gaseous Al(CH3)I2, N2 bath gas at 100 Pa, reactant at 10 Pa
functional: unimolecular rate theory on ωB97M(2)//PBE0-D3(BJ)
remark: the same calculation in ωB97M-V missed its lab check on main-group rates
decadic logarithm of the maximum total rate coefficient for single-step unimolecular decomposition in s⁻¹ at 100 °C: -29.7

a-InGaZnO4 surface at a coverage of 6.9 OH/nm², band of the symmetric Si-O stretch of O bonded to Ga and Si (mixed with the Ga-O stretch of O bonded to Ga and Si; one mode per cell) at the reacting site after the step O-H* + O-SiH2(NEt2)* → (O)2SiH2* + HNEt2 (earlier: SiH2(NEt2)2 binds at O-H and loses NEt2 as HNEt2), 1.2 nm² supercell
functional: r2SCAN+rVV10
remark: not checked against measurements; one small patch, and a learned potential made the glass; the product may have lower forms
IR intensity per cell with the field normal to the surface: 57 km/mol

amorphous indium zinc oxide with an atomic In:Zn ratio of 1:2, O atom (bonded to 1 In and 3 Zn; 3.26 Å from the defect) at interstitial H (charge -1; as H on metal; nearest metals Zn at 1.6 Å, In at 1.8 Å, Zn at 2.4 Å, Zn at 2.9 Å and Zn at 3.1 Å)
functional: r2SCAN meta-GGA
remark: such values missed their lab check; a learned potential made the glass; usually not the lowest form at this charge
nuclear quadrupole coupling constant C_Q of ¹⁷O: -2.86 MHz
EFG asymmetry parameter η: 0.77

HfO2(-111) (monoclinic, hydroxylated, 2.3 terminal OH nm⁻² + 2.3 bridging OH nm⁻²), surface Hf atom (bonded to 6 O, and to O of the adsorbate; 1.8 Å below the adsorbate-free surface's top heavy atom; one of 2 alike) beside the adsorbed product of the step O-Hf(OtBu)3* + H2O → O-Hf(OH)(OtBu)2* + tBuOH (earlier: Hf(OtBu)4 binds at O-H and loses OtBu as tBuOH), θ = 0.76 nm⁻²
functional: PBEsol ΔSCF on r2SCAN+rVV10 geometries
remark: its lab check passed, but had no case like this; the product may have lower forms; less sure for a transition metal in a compound
Hf 4f7/2 core-level shift with respect to the substrate line: 0.14 eV

Ta substituting for Cu at the (211) twin boundary in θ-CuAl2, 2.71 solute atoms per nm²
functional: PBEsol + Landauer transport
remark: the same calculation in r2SCAN missed its lab check on pure metals' clean boundaries; may include another fault beside the boundary; a lower, rearranged form isn't counted; the solute changed the boundary's structure; may not be converged
solute-induced increase in specific grain boundary resistance: 0.264 fΩ m²
RA product: 1.13 fΩ m²
mean probability of electron backscattering at the interface: 52.7 %
specific Landauer conductance (per unit area): 0.4665 ×10¹⁵ S/m²

surface reaction Al(C2H5)3(a) → Al(C2H5)2(a) + C2H5(a) on Al-terminated RuAl(100) with Cl preadsorbed at 5.6 atoms nm⁻², 1.07 nm² surface supercell
functional: harmonic transition-state theory on RPBE//rev-vdW-DF2
remark: the search may have missed a lower arrangement of the layer; any barrier to entering the layer is left out; may be too fast, as any rise to the separated fragments isn't counted
log10 of the reactive sticking coefficient at 300 °C, neglecting site blocking by the layer: -7.5

a free-standing (0001) film of 8 cation layers cut from hexagonal (P-3m1) La2O3, indexed on a 3.9 × 3.9 × 6.1 Å cell, bare
functional: r2SCAN+rVV10
remark: not checked against measurements
mean cation Bader charge QB in cation layer 1 from the surface, averaged over the upper and lower faces: 2.08 e
mean cation Bader charge QB in cation layer 2 from the surface, averaged over the upper and lower faces: 2.08 e
mean cation Bader charge QB in cation layer 3 from the surface, averaged over the upper and lower faces: 2.08 e
mean cation Bader charge QB in cation layer 4 from the surface, averaged over the upper and lower faces: 2.08 e

water attack on the SiN_x model cluster SiF3-N(SiH3)2 in the aqueous phase with rupture of the Si–N bond, +4 explicit H2O, pure H2O, associative
functional: ωB97M-V/SMD//B3LYP-D4
remark: this method missed its lab check; no saddle was found, so a constrained structure stands in for it
relative Gibbs energy of TS1 (Si-O formation, 25 °C, separated reactants taken as zero): 31.3 kJ mol⁻¹

low-cristobalite SiO2(101) carrying 4.9 single (Q³) SiOH groups per 100 Å², reaction O-SiCl3* + H2O + pyridine → O-SiCl2(OH)* + pyridine·HCl (co-reactant's ligand exchange; following O-H* + SiCl4 → O-SiCl3* + HCl; the grafted Si is bonded to one O of the surface), 1.63 nm² surface cell
functional: r2SCAN+rVV10
remark: the saddle covers only a later part of the step
change in outward dipole moment per cell from the initial surface to the transition state: 0.39 e Å
Hirshfeld charge on the reacting Si atom in the transition state: 0.46 e
Hirshfeld charge on the reacting Cl atom in the transition state: -0.26 e
Hirshfeld charge on the reacting O atom in the transition state: -0.28 e
Hirshfeld charge on the reacting H atom in the transition state: 0.08 e

scission of the In-O bond of In(OH)2(H2O)-OZn(OH)(H2O)2 by H3PO4 in aqueous medium, with In(OH)2(H2O)-OZn(OH)(H2O)2 a cluster model of an oxide of In, Ga, Zn or Sn such as IGZO or ITO, pathway with the entering group first bound to the metal, at 1 M etchant with 3 more explicit waters
functional: ωB97M-V/SMD//B3LYP-D4
remark: this method missed its lab check; the change with temperature is unreliable; the metal has fewer neighbors than in many solids, so may react far more easily than its film; the metal may hold too few waters; ωB97M-V's barriers on metals are below measured ones; forms with a further bridge, which can be much lower, were left out
Gibbs energy of activation at 80 °C taken as the largest increase from the reactants or any preceding minimum on or off the reaction path: 37.8 kJ mol⁻¹
per-bond log10 TST rate (rate in s⁻¹) for 1 M etchant at T = 80 °C: 7.3
Gibbs energy of activation at 160 °C taken as the largest increase from the reactants or any preceding minimum on or off the reaction path: 40.9 kJ mol⁻¹
per-bond log10 TST rate (rate in s⁻¹) for 1 M etchant at T = 160 °C: 8.0

heavily doped InP (F-43m) with 1.56% substitution of In by Tl ([Tl] = 3.1×10²⁰ cm⁻³), ordered doping with neutral centers, lattice parameters constrained to undoped r2SCAN+rVV10 values, excluding spin-orbit coupling
functional: r2SCAN meta-GGA
remark: not checked against measurements
electron–dopant scattering potential (rms matrix element × cell volume) for states 0.93 Å⁻¹ apart and 0.88 eV from the band edge: 76 eV Å³

anatase titanium dioxide, Ni_Ti, charge -2, spin 1, about D2d symmetry, nucleus: Ni with 6 O at 2.01 to 2.09 Å, part of the defect and with the most spin
functional: HSE06 hybrid DFT
remark: transition-metal guests' couplings missed their lab check; much of the isotropic part may be the PAW potential's error; the orbital term is left out, and may be large
⁶¹Ni principal hyperfine coupling constant of smallest magnitude: 70.2 MHz
intermediate-magnitude principal value of the ⁶¹Ni hyperfine tensor: 70.2 MHz
largest-magnitude principal value of the ⁶¹Ni hyperfine tensor: 70.6 MHz
core-polarization contribution to the ⁶¹Ni isotropic hyperfine coupling constant: 86.9 MHz

ZrSiO4 in non-crystalline form, one Ne atom, at one cell's bottleneck, in a ring of 2 Zr, 3 Si and 5 O atoms, centred 1.86 Å from the nearest atom of the undisturbed glass, closest contact Ne to O 2.29 Å
functional: r2SCAN+rVV10
remark: not checked against measurements; a learned potential made the glass
activation energy of permeability (peak of the lowest-barrier path across the glass, gas-phase reference): 1.19 eV
diffusion barrier (highest point on the lowest-barrier path through the glass, relative to the lowest-energy site): 1.28 eV
zero-point energy (ZPE) correction to the energy barrier for permeation: 0.04 eV

AlMo3 in Pm-3n, vacancy-mediated migration of Na, occupying the Mo lattice site, associated with a missing Mo atom
functional: PBEsol on r2SCAN geometries
remark: not checked against measurements
solute–vacancy binding energy (positive = attractive): 1.49 eV

Y diffusion along the Σ11 (113)[1-10] symmetric tilt grain boundary in fcc Rh
functional: DFT (PBEsol)
remark: the same calculation in r2SCAN missed its lab check
energy change on segregation from the lowest-energy site in bulk Rh (negative if energetically favourable): -0.63 eV

polar o-ZrO2 co-doped on the cation sublattice with Mg (6.25%) and W (6.25%), fully relaxed Zr28Mg2W2O64 supercell, one special quasi-random structure
functional: r2SCAN+rVV10
Mg effective coordination number: 6.1
mean bond length at Mg sites: 2.142 Å
Zr effective coordination number: 6.6
mean bond length at Zr sites: 2.139 Å
W effective coordination number: 6.3
mean bond length at W sites: 1.966 Å

N diffusion along the Σ17 (530)[001] symmetric tilt grain boundary in bcc Mo
functional: RPBE
remark: the same calculation in r2SCAN missed its lab check
nitrogen interstitial migration energy in the [001] direction: 1.19 eV
nitrogen interstitial migration energy in the [3-50] direction: 1.19 eV

zinc blende indium phosphide, (Cd_In + P_In) complex, charge -1, C1 symmetry, local vibrational mode: the 6th highest of 10, mostly of atoms other than the defect's P, in a phonon gap
functional: r2SCAN meta-GGA
E_kin(atom)/E_kin(mode) for one P at 2.28 Å from the defect P: 0.51
E_kin(atom)/E_kin(mode) for one P at 2.26 Å from the defect P: 0.18
mode kinetic energy fraction on the defect P: 0.06
E_kin(atom)/E_kin(mode) for one P at 2.23 Å from the defect P: 0.05
fractional contribution to the mode kinetic energy from a P atom in the neighbourhood of the defect: 0.03

deprotonation of [Hf(C2H3O2)2(OH)2(H2O)2] to [Hf(C2H3O2)2(OH)3(H2O)]⁻ and H⁺ in aqueous solution, ligand, in any protonation state: acetate
functional: PBE0-D3(BJ)/SMD//B3LYP-D4 with no outer waters and a literature proton hydration energy
remark: the same calculation in ωB97M-V/SMD missed its lab check; the method's mean absolute error on like measurements is 4.1 log units
pKa (25 °C): 7.7

amorphous Ga-Zn oxide (Ga:Zn = 1:2), O atom (neighbours Ga at 1.86 Å (which has 4 O), Ga at 1.88 Å (4 O), Zn at 2.02 Å (4 O); 3.78 Å from the defect) at an O vacancy (charge 0; the missing O was bonded to 1 Ga and 2 Zn; nearest metals Zn at 1.4 Å, Ga at 1.5 Å, Zn at 2.2 Å, Ga at 3.2 Å and Ga at 3.5 Å)
functional: r2SCAN with half a core hole
remark: such values missed their lab check; a learned potential made the glass
O K-edge absorption onset shift relative to the same atom without the defect: -0.09 eV
O K-edge XANES centroid shift (same atom, with defect minus without): 0.07 eV

alpha-gallium nitride, (Fe_Ga + O_N) complex, charge 0, spin 2, about Cs symmetry, nucleus: Ga with 4 N at 1.90 to 1.96 Å, 3.28 Å from the atom with the most spin
functional: r2SCAN on HSE06 geometries
remark: the isotropic part lacks core polarization; in a test radical the isotropic part was over 25% off the all-electron value
isotropic hf interaction constant a of ⁶⁹Ga: -7.70 MHz
Ga-69 dipolar hyperfine constant A_dip (A∥ = A_iso + 2A_dip): 0.53 MHz

fluorinated wurtzite ZnO(10-10), with 11.9 F per nm², surface O atom (bonded to 2 Zn, and to Al of the adsorbate; 1.5 Å below the adsorbate-free surface's top heavy atom) beside reacted AlMe2Cl (split into C2H6Al (on F, O and Zn) and Cl (on Zn)), coverage 0.75 per nm²
functional: PBEsol ΔSCF on r2SCAN+rVV10 geometries
remark: its lab check passed, but had no case like this; the surface is metastable, as it has a lower form; other products may be lower
O 1s binding energy (referenced to the vacuum level of the adsorbate-free surface, calibrated to one measured line): 537.33 eV
O 1s core-level shift with respect to the substrate line: 0.13 eV

Ru(10-10) with 1.1 F per nm² on its terrace, etch step *RuO2F + *F → RuO2F2(g) (the Ru is an adatom, and takes F from the terrace), 0.92 nm² cell
functional: transition-state theory on RPBE//r2SCAN+rVV10
remark: not checked against measurements; a higher saddle may lie on the way; its electronic state is in doubt; r2SCAN+rVV10's magnetism here may be an artefact; the initial surface has a lower form; the products lie above the transition state
log10 k for crossing the barrier at 25 °C (k in s⁻¹): -13.0
log10 k for crossing the barrier at 250 °C (k in s⁻¹): -2.0
log10 k for crossing the barrier at 600 °C (k in s⁻¹): 3.8

aqueous cleavage of the Si-O bond of Si(CF3)(OH)2-OSiH3 (a cluster model of a low-k film or a silane's monolayer) by F⁻, with 3 extra explicit water molecules and 1 M etchant, via an associative route
functional: ωB97M-V/C-PCM//B3LYP-D4
remark: this method missed its lab check; the change with temperature is unreliable
per-bond log10 TST rate (rate in s⁻¹) for 1 M etchant at T = 80 °C: 2.0